Relaxed structures from a DFT study of the reaction O-Mn(C5H5)* + H2 → O-MnH* + CpH (co-reactant's ligand exchange; following O-H* + MnCp2 → O-Mn(C5H5)* + CpH; the grafted Mn is bonded to one O and one OH of the surface) on α-cristobalite SiO2(101) with 4.9 single silanols per nm²

They can include metastable forms and reference structures, such as a clean host or a free molecule. Learned potentials proposed many of the starting structures, and made any amorphous part.

A slab (C5H20MnO64Si32, net moment 5 μB), relaxed in r2SCAN+rVV10 with the first 40 atoms held:
122
Lattice="12.8567 0 0 -2.0524 12.6918 0 0 0 25" pbc="T T F"
H 7.08 2.814 6
H 3.353 5.987 6
H -0.375 9.16 6
H 8.755 12.333 6
H 1.73 0.184 6.474
H 10.859 3.357 6.474
H 7.132 6.53 6.474
H 3.405 9.703 6.474
O 5.86 1.102 7.332
O 2.133 4.275 7.332
O 11.262 7.448 7.332
O 7.535 10.621 7.332
Si 6.589 2.542 7.355
Si 2.862 5.715 7.355
Si -0.866 8.888 7.355
Si 8.264 12.061 7.355
Si 2.254 0.295 7.843
O 9.267 0.518 7.774
Si 11.383 3.467 7.843
O 5.539 3.691 7.774
Si 7.656 6.64 7.843
O 1.812 6.864 7.774
Si 3.929 9.813 7.843
O 10.941 10.037 7.774
O 0 2.816 7.898
O 9.129 5.989 7.898
O 5.402 9.162 7.898
O 1.675 12.335 7.898
Si 5.232 0.017 8.345
O 2.383 1.84 8.29
Si 1.505 3.19 8.345
O 11.512 5.013 8.29
Si 10.634 6.363 8.345
O 7.785 8.186 8.29
Si 6.907 9.536 8.345
O 4.058 11.358 8.29
O 7.806 2.577 8.414
O 4.078 5.75 8.414
O 0.351 8.923 8.414
O 9.481 12.096 8.414
Si 9.106 1.72 8.85
O 10.407 2.676 8.864
Si 5.377 4.891 8.857
O 6.68 5.846 8.864
Si 1.651 8.068 8.86
O 2.957 9.017 8.861
Si 10.778 11.237 8.852
O -0.776 12.192 8.863
O 5.277 0.653 9.823
O 1.52 3.824 9.828
O 10.646 6.999 9.826
O 6.936 10.166 9.827
O 8.917 1.145 10.35
O 10.551 10.667 10.345
O 5.18 4.327 10.361
O 1.459 7.541 10.377
Si 4.558 0.385 11.238
O 0.033 2.181 11.244
O 9.161 5.352 11.241
O 5.466 8.501 11.243
O 1.725 11.665 11.176
Si 0.843 3.585 11.268
Si 9.961 6.762 11.262
Si 6.25 9.917 11.257
O 3.549 1.609 11.538
O -0.154 4.811 11.601
O 8.95 7.979 11.592
O 5.229 11.133 11.565
Si 9.375 1.366 11.887
Si 5.621 4.52 11.91
Si 1.897 7.765 11.926
Si 11.044 10.873 11.875
O -0.347 10.254 12.08
O 10.839 0.759 12.165
O 7.102 3.936 12.169
O 3.369 7.152 12.185
O 9.474 2.931 12.263
O 5.71 6.083 12.309
O -1.697 12.441 12.25
O 5.709 0.404 12.39
Si 12.392 1.13 12.382
O 1.999 3.572 12.401
Si 8.651 4.314 12.385
O 11.114 6.773 12.396
Si 4.924 7.489 12.4
O 2.005 9.315 12.354
O 7.393 9.956 12.402
Si 1.176 10.718 12.4
Si 3.317 2.685 12.728
Si -0.407 5.929 12.748
Si 8.724 9.097 12.745
Si 4.999 12.262 12.695
O 8.308 0.571 12.818
O 4.577 3.698 12.838
O 0.844 6.946 12.847
O 9.988 10.097 12.832
O -0.224 1.806 13.847
O 8.897 4.997 13.845
O 5.191 8.202 13.847
O 1.375 11.521 13.761
H 3.13 0.904 14.049
O 3.007 1.869 14.103
O 4.706 11.492 14.129
H 0.683 1.758 14.18
H 9.807 4.96 14.171
O -0.757 5.196 14.162
H 6.099 8.127 14.176
O 8.371 8.368 14.16
H 5.151 10.641 14.248
H -0.371 4.329 14.323
H 8.764 7.505 14.328
Mn 2.644 11.445 15.205
H 6.589 0.197 17.024
H 4.079 1.16 17.03
C 4.358 0.12 17.118
C 3.632 12.305 17.111
C 3.56 10.893 17.237
H 4.399 10.214 17.293
C 2.185 10.534 17.331
C 1.418 11.72 17.272
H 0.34 11.778 17.293
H 1.801 9.531 17.448

A slab (C5H20MnO64Si32, net moment 5 μB), relaxed in r2SCAN+rVV10 with the first 40 atoms held:
122
Lattice="12.8567 0 0 -2.0524 12.6918 0 0 0 25" pbc="T T F"
H 7.08 2.814 6
H 3.353 5.987 6
H -0.375 9.16 6
H 8.755 12.333 6
H 1.73 0.184 6.474
H 10.859 3.357 6.474
H 7.132 6.53 6.474
H 3.405 9.703 6.474
O 5.86 1.102 7.332
O 2.133 4.275 7.332
O 11.262 7.448 7.332
O 7.535 10.621 7.332
Si 6.589 2.542 7.355
Si 2.862 5.715 7.355
Si -0.866 8.888 7.355
Si 8.264 12.061 7.355
Si 2.254 0.294 7.843
O 9.266 0.518 7.774
Si 11.383 3.467 7.843
O 5.539 3.691 7.774
Si 7.656 6.64 7.843
O 1.812 6.864 7.774
Si 3.929 9.813 7.843
O 10.942 10.037 7.774
O 0 2.816 7.898
O 9.129 5.989 7.898
O 5.402 9.162 7.898
O 1.675 12.335 7.898
Si 5.232 0.017 8.345
O 2.383 1.84 8.29
Si 1.505 3.19 8.345
O 11.512 5.013 8.29
Si 10.634 6.363 8.345
O 7.785 8.186 8.29
Si 6.907 9.536 8.345
O 4.058 11.358 8.29
O 7.806 2.577 8.414
O 4.078 5.75 8.414
O 0.351 8.923 8.414
O 9.48 12.096 8.414
Si 9.106 1.721 8.849
O 10.407 2.677 8.864
Si 5.376 4.889 8.855
O 6.678 5.847 8.864
Si 1.651 8.068 8.86
O 2.957 9.018 8.862
Si 10.778 11.238 8.852
O -0.776 12.193 8.864
O 5.281 0.661 9.818
O 1.525 3.827 9.828
O 10.651 7.005 9.824
O 6.908 10.167 9.832
O 8.926 1.147 10.349
O 5.182 4.296 10.346
O 10.556 10.666 10.345
O 1.465 7.531 10.374
Si 4.557 0.395 11.23
O 0.045 2.186 11.246
O 9.155 5.369 11.232
O 1.729 11.673 11.165
Si 0.855 3.59 11.272
Si 9.965 6.772 11.259
O 5.461 8.521 11.287
Si 6.246 9.936 11.281
O 3.542 1.614 11.525
O -0.141 4.817 11.606
O 8.96 7.992 11.59
O 5.238 11.155 11.623
Si 9.398 1.385 11.879
Si 5.633 4.499 11.889
Si 1.91 7.755 11.92
Si 11.057 10.874 11.873
O 7.116 3.916 12.149
O -0.334 10.255 12.076
O 10.855 0.764 12.163
O 9.509 2.953 12.239
O 5.727 6.068 12.25
O 3.375 7.131 12.187
O -1.681 12.443 12.242
O 2.025 9.312 12.331
O 5.707 0.427 12.379
Si 12.409 1.132 12.382
O 2.009 3.575 12.407
Si 8.658 4.319 12.371
O 11.117 6.773 12.394
Si 4.933 7.463 12.407
O 7.412 9.975 12.405
Si 1.192 10.716 12.385
Si 3.326 2.682 12.725
Si -0.401 5.935 12.75
Si 8.736 9.108 12.745
Si 5.005 12.32 12.717
O 8.326 0.616 12.822
O 4.591 3.689 12.829
O 0.847 6.956 12.849
O 10.006 10.102 12.838
O 8.893 4.997 13.835
O 1.434 11.489 13.758
O -0.205 1.797 13.85
O 5.193 8.089 13.886
H 3.211 0.906 14.069
O 3.018 1.859 14.095
H 0.703 1.746 14.18
H 9.8 4.956 14.168
O -0.75 5.21 14.167
H 6.115 8.102 14.176
O 8.383 8.38 14.161
O 4.708 11.652 14.2
H -0.346 4.353 14.342
H 8.769 7.513 14.326
H 5.427 11.16 14.613
Mn 2.71 10.89 15.084
H 2.993 7.925 15.728
C 2.897 8.862 16.256
H 5.021 9.505 16.471
H 0.7 9.06 16.565
C 3.972 9.71 16.635
C 1.694 9.455 16.712
C 2.017 10.677 17.347
C 3.428 10.837 17.304
H 3.988 11.656 17.731
H 1.316 11.368 17.792

A slab (H16MnO64Si32, net moment 5 μB), relaxed in r2SCAN+rVV10 with the first 40 atoms held:
113
Lattice="12.8567 0 0 -2.0524 12.6918 0 0 0 25" pbc="T T F"
H 7.08 2.814 6
H 3.353 5.987 6
H -0.375 9.16 6
H 8.755 12.333 6
H 1.73 0.184 6.474
H 10.859 3.357 6.474
H 7.132 6.53 6.474
H 3.405 9.703 6.474
O 5.86 1.102 7.332
O 2.133 4.275 7.332
O 11.262 7.448 7.332
O 7.535 10.621 7.332
Si 6.589 2.542 7.355
Si 2.862 5.715 7.355
Si -0.866 8.888 7.355
Si 8.264 12.061 7.355
Si 2.254 0.294 7.843
O 9.266 0.518 7.774
Si 11.383 3.467 7.843
O 5.539 3.691 7.774
Si 7.656 6.64 7.843
O 1.812 6.864 7.774
Si 3.929 9.813 7.843
O 10.942 10.037 7.774
O 0 2.816 7.898
O 9.129 5.989 7.898
O 5.402 9.162 7.898
O 1.675 12.335 7.898
Si 5.232 0.017 8.345
O 2.383 1.84 8.29
Si 1.505 3.19 8.345
O 11.512 5.013 8.29
Si 10.634 6.363 8.345
O 7.785 8.186 8.29
Si 6.907 9.536 8.345
O 4.058 11.358 8.29
O 7.806 2.577 8.414
O 4.078 5.75 8.414
O 0.351 8.923 8.414
O 9.48 12.096 8.414
Si 9.108 1.72 8.849
O 10.407 2.676 8.865
Si 5.379 4.895 8.854
O 6.681 5.849 8.862
Si 1.649 8.063 8.852
O 2.952 9.02 8.862
Si 10.778 11.236 8.854
O -0.777 12.193 8.862
O 5.235 0.637 9.847
O 1.515 3.827 9.824
O 10.65 7.009 9.822
O 6.945 10.188 9.817
O 8.923 1.141 10.348
O 1.458 7.459 10.336
O 10.567 10.653 10.343
O 5.202 4.342 10.361
O 9.198 5.351 11.243
O 5.458 8.519 11.193
Si 6.259 9.921 11.242
Si 4.528 0.41 11.282
O 0.058 2.171 11.255
Si 0.84 3.59 11.266
Si 9.98 6.77 11.264
O 1.67 11.71 11.264
O -0.178 4.801 11.594
O 8.957 7.975 11.598
O 5.232 11.132 11.564
O 3.59 1.662 11.668
Si 9.404 1.364 11.879
Si 5.673 4.57 11.896
Si 1.926 7.705 11.869
Si 11.062 10.85 11.876
O 3.402 7.094 12.122
O -0.344 10.201 12.097
O 10.862 0.744 12.152
O 7.137 3.947 12.156
O 2.046 9.27 12.198
O -1.67 12.42 12.235
O 9.504 2.926 12.255
O 5.796 6.137 12.274
O 5.696 0.37 12.446
Si 12.419 1.108 12.384
O 2.001 3.623 12.387
Si 8.688 4.313 12.385
O 11.139 6.793 12.392
Si 4.938 7.501 12.354
O 7.393 9.95 12.39
Si 1.19 10.635 12.418
Si -0.395 5.929 12.74
Si 8.725 9.096 12.747
Si 5.034 12.255 12.694
O 8.321 0.58 12.809
Si 3.34 2.813 12.795
O 4.612 3.81 12.845
O 0.882 6.915 12.824
O 9.987 10.098 12.831
O 8.934 4.983 13.848
O 5.158 8.253 13.792
O -0.205 1.763 13.854
O 1.445 11.238 13.856
O 4.724 11.516 14.145
H 0.686 1.69 14.22
O 2.998 2.188 14.244
H 9.843 4.943 14.178
O -0.754 5.221 14.163
H 6.051 8.177 14.159
O 8.358 8.383 14.164
H 4.892 10.561 14.19
H -0.285 4.414 14.397
H 8.783 7.545 14.373
Mn 2.705 12.348 14.727
H 3.712 1.873 14.848
H 4.85 1.054 15.659

A slab (H16MnO64Si32, net moment 5 μB), relaxed in r2SCAN+rVV10 with the first 40 atoms held:
113
Lattice="12.8567 0 0 -2.0524 12.6918 0 0 0 25" pbc="T T F"
H 7.08 2.814 6
H 3.353 5.987 6
H -0.375 9.16 6
H 8.755 12.333 6
H 1.73 0.184 6.474
H 10.859 3.357 6.474
H 7.132 6.53 6.474
H 3.405 9.703 6.474
O 5.86 1.102 7.332
O 2.133 4.275 7.332
O 11.262 7.448 7.332
O 7.535 10.621 7.332
Si 6.589 2.542 7.355
Si 2.862 5.715 7.355
Si -0.866 8.888 7.355
Si 8.264 12.061 7.355
Si 2.254 0.294 7.843
O 9.266 0.518 7.774
Si 11.383 3.467 7.843
O 5.539 3.691 7.774
Si 7.656 6.64 7.843
O 1.812 6.864 7.774
Si 3.929 9.813 7.843
O 10.942 10.037 7.774
O 0 2.816 7.898
O 9.129 5.989 7.898
O 5.402 9.162 7.898
O 1.675 12.335 7.898
Si 5.232 0.017 8.345
O 2.383 1.84 8.29
Si 1.505 3.19 8.345
O 11.512 5.013 8.29
Si 10.634 6.363 8.345
O 7.785 8.186 8.29
Si 6.907 9.536 8.345
O 4.058 11.358 8.29
O 7.806 2.577 8.414
O 4.078 5.75 8.414
O 0.351 8.923 8.414
O 9.48 12.096 8.414
Si 9.108 1.72 8.85
O 10.407 2.676 8.865
Si 5.379 4.895 8.854
O 6.681 5.849 8.863
Si 1.649 8.063 8.852
O 2.952 9.02 8.862
Si 10.778 11.236 8.855
O -0.777 12.193 8.862
O 5.233 0.637 9.847
O 1.515 3.829 9.823
O 10.653 7.009 9.821
O 6.944 10.187 9.817
O 1.457 7.456 10.335
O 10.566 10.655 10.345
O 8.924 1.146 10.352
O 5.2 4.344 10.362
O 9.2 5.346 11.235
O 5.454 8.519 11.193
Si 6.259 9.92 11.242
Si 4.528 0.41 11.283
O 0.064 2.165 11.251
Si 0.84 3.588 11.263
Si 9.98 6.767 11.261
O 1.671 11.709 11.267
O -0.184 4.794 11.591
O 8.954 7.969 11.592
O 5.233 11.132 11.565
O 3.588 1.661 11.671
Si 9.402 1.367 11.884
Si 5.67 4.572 11.897
Si 1.922 7.701 11.869
Si 11.059 10.848 11.88
O 3.399 7.092 12.123
O -0.346 10.203 12.1
O 10.862 0.752 12.158
O 7.135 3.951 12.156
O 2.042 9.266 12.197
O -1.676 12.418 12.245
O 9.499 2.928 12.266
O 5.793 6.139 12.278
O 5.699 0.373 12.443
Si 12.421 1.11 12.386
O 2 3.626 12.384
Si 8.686 4.318 12.384
O 11.137 6.789 12.39
Si 4.934 7.503 12.354
O 7.393 9.944 12.39
Si 1.189 10.633 12.419
Si -0.398 5.922 12.738
Si 8.724 9.087 12.745
Si 5.033 12.254 12.694
O 8.322 0.577 12.812
Si 3.337 2.815 12.795
O 4.61 3.81 12.846
O 0.879 6.908 12.822
O 9.984 10.09 12.831
O 8.931 5.003 13.841
O 5.152 8.259 13.791
O -0.197 1.776 13.852
O 1.45 11.231 13.859
O 4.719 11.513 14.144
H 0.698 1.709 14.212
O 2.99 2.193 14.245
H 9.839 4.961 14.174
O -0.757 5.209 14.158
H 6.045 8.185 14.158
O 8.361 8.363 14.158
H 4.884 10.557 14.185
H 8.748 7.499 14.333
H -0.314 4.381 14.372
Mn 2.706 12.338 14.739
H 3.705 1.868 14.843
H 4.852 1.064 15.641
